First-principles data

We ran hybrid DFT (HSE06) on BeZnSe2 in R3m, no. 160 and found that its calculated energy band gap is 3.3 eV.
When BeCd2Te3 in P3m1, no. 156 ((0001) in-plane biaxial strain of +2.4%, no out-of-plane cell relaxation) is calculated with PBEsol+D3(BJ), the calculated energy band gap is 1.1 eV.
We ran hybrid DFT (HSE06) on 4H-ZnS (under 7.5 GPa) and found that its calculated energy band gap is 3.7 eV. When ZnS (4H, P63mc) at ambient pressure is measured, the band gap is 3.85 eV.
We ran hybrid DFT (HSE06) on Cu2ZnSnS2TeSe in Cm, no. 8 and found that its calculated energy band gap is 0.7 eV.
When AlZr6Sn in P-6m2, no. 187 is calculated with hybrid DFT (HSE06), the calculated energy band gap is 0.0 eV.
We ran DFT (r2SCAN) on NiWF6 in R-3, no. 148 and found that its calculated energy band gap is 0.6 eV.
When BaCaAs2 in P-6m2, no. 187 (+2% axial strain in the [1-100] direction) is calculated with HSEsol+SOC, the calculated energy band gap is 0.4 eV.
We ran HLE16 on Cu2GaBSe4 in I-4, no. 82 and found that its calculated energy band gap is 1.7 eV.